Calculated properties

HgAg3Y4 [P4/mmm] | PET-MAD-S 1.6 (machine-learned potential) | formation energy per atom -0.4 eV atom⁻¹
CrPbLi2O4 [I-42m] | DFT (PBEsol) | formation energy per atom -1.8 eV atom⁻¹
Sn3PtNi12 [P4/mmm] | optPBE-vdW (remark: doubtful: it includes the strain energy of another functional's geometry) | formation energy per atom -0.1 eV atom⁻¹
In2Te3 [Fdd2] | DFT (PBEsol) | formation energy per atom -0.2 eV atom⁻¹; vs experiment: In2Te3 (F-43m): formation enthalpy -191.7 kJ/mol
Al2YBP4 [Imm2] | N12 (remark: doubtful: it includes the strain energy of another functional's geometry) | formation energy per atom -0.1 eV atom⁻¹
RuIrScB2 [I-4m2] | MACE-MPA-0 (machine-learned potential) | formation energy per atom -0.6 eV atom⁻¹
Ni3Co3V2 [Pmmm] | DFT (PBEsol) | formation energy per atom -0.2 eV atom⁻¹
CuNpSbO [P4/nmm] | DFT-LDA | formation energy per atom -1.3 eV atom⁻¹
Ge2HgS2Te [P-3m1] | r2SCAN meta-GGA | formation energy per atom 0.0 eV atom⁻¹
Cd3Mn9CN2 [P-3m1] | HSE06 hybrid DFT (remark: doubtful: it includes the strain energy of another functional's geometry) | formation energy per atom -0.1 eV atom⁻¹
SrAuSn3 [I4mm] | SCAN (remark: doubtful: it includes the strain energy of another functional's geometry) | formation energy per atom -0.5 eV atom⁻¹
AlFe4CuTe8 [P-42m] | DFT (PBEsol) (remark: not the ground state) | formation energy per atom 0.2 eV atom⁻¹
Cd2Mg3S2Te3 [Cm] | DFT (PBEsol) | formation energy per atom -0.8 eV atom⁻¹
SiS2 [P6322] | r²SCAN+D3(BJ) | formation energy per atom -0.5 eV atom⁻¹; vs experiment: SiS2 (Ibam): formation enthalpy -250.6 kJ/mol, or -0.8658 eV/atom (298 K)
InCdNaCl6 [P312] | PET-MAD-S 1.6+D3(BJ) (machine-learned potential) | formation energy per atom -1.6 eV atom⁻¹
Sn3Fe3Mn2 [Pmmm] | MACE-MPA-0 (machine-learned potential) | formation energy per atom 0.2 eV atom⁻¹